Simulation summary

HfNiRhGa (F-43m) by r2SCAN → electrons per atom (filled shells, Ga 4s) 1.1, band centre from the Fermi level (filled shells, Ga 4s) -7.61 eV, electrons per atom (filled shells, Ga 4p) 2.5, band centre from the Fermi level (filled shells, Ga 4p) -3.68 eV
Bi$_3$MgRh$_4$Sr$_2$ (P-4m2, tetragonal) by r2SCAN → electrons per atom (filled shells, Rh 4d) 8.7, band centre from the Fermi level (filled shells, Rh 4d) -2.22 eV, electrons per atom (filled shells, Bi 6s) 1.7, band centre from the Fermi level (filled shells, Bi 6s) -11.63 eV, electrons per atom (filled shells, Bi 6p) 3.6, band centre from the Fermi level (filled shells, Bi 6p) -3.55 eV
Pd12Cu6Ga (R-3) by r2SCAN → electrons per atom (filled shells, Pd 4d) 9.4, band centre from the Fermi level (filled shells, Pd 4d) -2.65 eV, electrons per atom (filled shells, Cu 3d) 9.8, band centre from the Fermi level (filled shells, Cu 3d) -2.12 eV, electrons per atom (filled shells, Ga 4s) 1.1, band centre from the Fermi level (filled shells, Ga 4s) -7.12 eV
Pt5GaSb (P4/mmm) by r2SCAN → electrons per atom (filled shells, Pt 5d) 9.0, band centre from the Fermi level (filled shells, Pt 5d) -3.51 eV, electrons per atom (filled shells, Ga 4s) 1.2, band centre from the Fermi level (filled shells, Ga 4s) -7.46 eV, electrons per atom (filled shells, Ga 4p) 2.1, band centre from the Fermi level (filled shells, Ga 4p) -5.10 eV
Ag$_2$AlZn$_4$ (R-3m, rhombohedral) by r2SCAN → electrons per atom (filled shells, Ag 4d) 9.9, band centre from the Fermi level (filled shells, Ag 4d) -5.29 eV, electrons per atom (filled shells, Zn 3d) 10, band centre from the Fermi level (filled shells, Zn 3d) -7.84 eV, electrons per atom (filled shells, Al 3p) 2.7, band centre from the Fermi level (filled shells, Al 3p) -4.60 eV
BrI$_5$Rb$_2$V (Fmm2, orthorhombic) by r²SCAN+U+rVV10 → electrons per atom (filled shells, Rb 4p) 6.0, band centre from the Fermi level (filled shells, Rb 4p) -10.24 eV, electrons per atom (filled shells, V 3d) 3.6, band centre from the Fermi level (filled shells, V 3d) -1.92 eV, electrons per atom (filled shells, I 5p) 5.4, band centre from the Fermi level (filled shells, I 5p) -1.63 eV
GeNi$_8$Si$_2$ (Immm, orthorhombic) by r2SCAN → electrons per atom (filled shells, Si 3p) 3.2, band centre from the Fermi level (filled shells, Si 3p) -4.82 eV
La3MoN5 (I4/mcm) by r2SCAN → electrons per atom (filled shells, N 2p) 3.9, band centre from the valence band top (filled shells, N 2p) -2.70 eV
Ga$_2$NiO$_6$Sn (R3, rhombohedral) by r²SCAN+U → electrons per atom (filled shells, Sn 5s) 0.6, band centre from the valence band top (filled shells, Sn 5s) -6.57 eV, electrons per atom (filled shells, Sn 5p) 0.9, band centre from the valence band top (filled shells, Sn 5p) -4.08 eV, electrons per atom (filled shells, O 2p) 5.0, band centre from the valence band top (filled shells, O 2p) -2.75 eV
Cl$_4$K$_2$O$_2$Os (I4/mmm, tetragonal) by r2SCAN → electrons per atom (filled shells, Cl 3p) 5.5, band centre from the valence band top (filled shells, Cl 3p) -2.39 eV
Ba$_2$Ga$_2$SrZn$_2$ (R-3m, rhombohedral) by r²SCAN+rVV10 → electrons per atom (filled shells, Ba 5p) 6.0, band centre from the Fermi level (filled shells, Ba 5p) -14.27 eV, electrons per atom (filled shells, Zn 3d) 10, band centre from the Fermi level (filled shells, Zn 3d) -7.30 eV, electrons per atom (filled shells, Ga 4s) 1.6, band centre from the Fermi level (filled shells, Ga 4s) -5.95 eV
Ba$_4$Br$_4$Si (C2/m, monoclinic) by r²SCAN+rVV10 → electrons per atom (filled shells, Ba 5p) 5.9, band centre from the valence band top (filled shells, Ba 5p) -14.09 eV, electrons per atom (filled shells, Si 3p) 4.5, band centre from the valence band top (filled shells, Si 3p) -0.37 eV, electrons per atom (filled shells, Br 4p) 5.8, band centre from the valence band top (filled shells, Br 4p) -4.86 eV
Sr2GaAl7 (P-4m2) by r2SCAN → electrons per atom (filled shells, Ga 4s) 1.1, band centre from the Fermi level (filled shells, Ga 4s) -6.52 eV, electrons per atom (filled shells, Ga 4p) 2.3, band centre from the Fermi level (filled shells, Ga 4p) -3.37 eV, electrons per atom (filled shells, Al 3p) 2.4, band centre from the Fermi level (filled shells, Al 3p) -3.16 eV
Rb3ScTa2O8 (P-3m1) by r2SCAN → electrons per atom (filled shells, Rb 4p) 6.0, band centre from the valence band top (filled shells, Rb 4p) -8.80 eV, electrons per atom (filled shells, Sc 3d) 1.1, band centre from the valence band top (filled shells, Sc 3d) -2.56 eV, electrons per atom (filled shells, Ta 5d) 2.6, band centre from the valence band top (filled shells, Ta 5d) -2.63 eV
C$_{14}$H$_{21}$NO$_3$ (P2$_1$, monoclinic) by r²SCAN+rVV10 → electrons per atom (filled shells, N 2p) 4.0, band centre from the valence band top (filled shells, N 2p) -7.08 eV
CuO$_4$RuZn (Imma, orthorhombic) by r²SCAN+U → electrons per atom (filled shells, Cu 3d) 9.2, band centre from the valence band top (filled shells, Cu 3d) -4.27 eV, electrons per atom (filled shells, Zn 3d) 9.9, band centre from the valence band top (filled shells, Zn 3d) -6.10 eV, electrons per atom (filled shells, Ru 4d) 5.9, band centre from the valence band top (filled shells, Ru 4d) -3.91 eV
Al$_8$Ca$_3$La (R3m, rhombohedral) by r2SCAN → electrons per atom (filled shells, La 5d) 2.6, band centre from the Fermi level (filled shells, La 5d) -2.04 eV, electrons per atom (filled shells, La 4f) 0.2, band centre from the Fermi level (filled shells, La 4f) -1.28 eV, electrons per atom (filled shells, Al 3p) 2.4, band centre from the Fermi level (filled shells, Al 3p) -2.81 eV
GeSY$_2$ (I4$_1$/amd, tetragonal) by r2SCAN → electrons per atom (filled shells, Y 4d) 2.0, electrons per atom (filled shells, Ge 4s) 1.4, band centre from the Fermi level (filled shells, Ge 4s) -7.90 eV, electrons per atom (filled shells, Ge 4p) 3.2, band centre from the Fermi level (filled shells, Ge 4p) -1.42 eV, electrons per atom (filled shells, S 3p) 4.7
Hf$_2$La$_3$N$_6$ (I4/mmm, tetragonal) by r2SCAN → electrons per atom (filled shells, N 2p) 4.0, band centre from the Fermi level (filled shells, N 2p) -1.98 eV
cubic LaAlO3 (Pm-3m) by r2SCAN → electrons per atom (filled shells, O 2p) 5.0, band centre from the valence band top (filled shells, O 2p) -2.21 eV
Cs3AuSn4 (Pmmn) by r2SCAN → electrons per atom (filled shells, Sn 5p) 2.9, band centre from the valence band top (filled shells, Sn 5p) -1.54 eV
CoNiRuW (Pmmm, orthorhombic) by r2SCAN → electrons per atom (filled shells, W 5d) 4.9, band centre from the Fermi level (filled shells, W 5d) -3.61 eV, electrons per atom (filled shells, Co 3d) 7.7, band centre from the Fermi level (filled shells, Co 3d) -2.50 eV, electrons per atom (filled shells, Ni 3d) 8.8, band centre from the Fermi level (filled shells, Ni 3d) -2.35 eV
InPdTe$_3$Ti (P2$_1$/m, monoclinic) by r²SCAN+rVV10 → electrons per atom (filled shells, Pd 4d) 9.3, band centre from the Fermi level (filled shells, Pd 4d) -2.95 eV, electrons per atom (filled shells, In 5s) 1.7, band centre from the Fermi level (filled shells, In 5s) -3.76 eV, electrons per atom (filled shells, In 5p) 1.3, electrons per atom (filled shells, Ti 3d) 2.8
La$_3$NiO$_6$S$_3$W (P6$_3$/m, hexagonal) by r2SCAN → electrons per atom (filled shells, W 5d) 3.0, band centre from the Fermi level (filled shells, W 5d) -6.01 eV, electrons per atom (filled shells, O 2p) 4.8, band centre from the Fermi level (filled shells, O 2p) -3.92 eV, electrons per atom (filled shells, S 3p) 4.6, band centre from the Fermi level (filled shells, S 3p) -2.83 eV
Ni$_4$PtRh$_4$ (I4/mmm, tetragonal) by r2SCAN → electrons per atom (filled shells, Ni 3d) 8.7, band centre from the Fermi level (filled shells, Ni 3d) -2.16 eV, electrons per atom (filled shells, Rh 4d) 8.2, band centre from the Fermi level (filled shells, Rh 4d) -3.02 eV, electrons per atom (filled shells, Pt 5d) 8.9, band centre from the Fermi level (filled shells, Pt 5d) -3.89 eV
SSn$_3$Te$_4$Y$_8$ (R-3m, rhombohedral) by r²SCAN+rVV10 → electrons per atom (filled shells, Te 5s) 1.6, band centre from the Fermi level (filled shells, Te 5s) -12.50 eV, electrons per atom (filled shells, Te 5p) 4.6, band centre from the Fermi level (filled shells, Te 5p) -4.15 eV, electrons per atom (filled shells, S 3p) 4.8, band centre from the Fermi level (filled shells, S 3p) -4.98 eV
Cs2CuH4F10 (P21/c) by r2SCAN → electrons per atom (filled shells, F 2p) 5.6, band centre from the valence band top (filled shells, F 2p) -2.06 eV
LaN$_4$Nb$_2$Ni (Cmcm, orthorhombic) by r2SCAN → electrons per atom (filled shells, Nb 4d) 3.2, band centre from the Fermi level (filled shells, Nb 4d) -4.51 eV, electrons per atom (filled shells, N 2p) 4.1, band centre from the Fermi level (filled shells, N 2p) -4.92 eV
Bi$_3$Ni$_4$Sb$_5$Y$_4$ (P-4m2, tetragonal) by r2SCAN → electrons per atom (filled shells, Y 4d) 2.2, band centre from the Fermi level (filled shells, Y 4d) -2.64 eV, electrons per atom (filled shells, Ni 3d) 9.0, band centre from the Fermi level (filled shells, Ni 3d) -1.79 eV, electrons per atom (filled shells, Bi 6s) 1.8, band centre from the Fermi level (filled shells, Bi 6s) -11.07 eV
Ni$_3$SiTa$_2$ (R-3m, rhombohedral) by r2SCAN → electrons per atom (filled shells, Ta 5d) 4.1, band centre from the Fermi level (filled shells, Ta 5d) -2.55 eV, electrons per atom (filled shells, Ni 3d) 8.7, band centre from the Fermi level (filled shells, Ni 3d) -2.59 eV, electrons per atom (filled shells, Si 3p) 3.1, band centre from the Fermi level (filled shells, Si 3p) -4.65 eV
TaNb2Sb (P42/mmc) by r2SCAN → electrons per atom (filled shells, Ta 5d) 4.1, band centre from the Fermi level (filled shells, Ta 5d) -2.00 eV, electrons per atom (filled shells, Nb 4d) 4.4, band centre from the Fermi level (filled shells, Nb 4d) -1.95 eV, electrons per atom (filled shells, Sb 5s) 1.3, band centre from the Fermi level (filled shells, Sb 5s) -10.77 eV
Br$_2$Cl$_6$Ga$_2$Mn (C2/m, monoclinic) by r²SCAN+U+rVV10 → electrons per atom (filled shells, Mn 3d) 5.2, band centre from the valence band top (filled shells, Mn 3d) -2.76 eV, electrons per atom (filled shells, Ga 4s) 0.9, band centre from the valence band top (filled shells, Ga 4s) -7.87 eV, electrons per atom (filled shells, Ga 4p) 1.5, electrons per atom (filled shells, Br 4p) 5.3